First-principles data

Q: What does r2SCAN give for EuPt3Cu2 (space group P6/mmm)?
A: The V/N is 17.1 Å³ per atom.